{"compound": "GaAs", "system": "(110)-oriented surface, t_film = 8.0 Å", "method": "revTPSS", "ionisation energy [eV]": 4.98, "experimental value": "ionisation energy 5.5 eV (zinc blende, single crystal, (110) face, cleaved in UHV)"}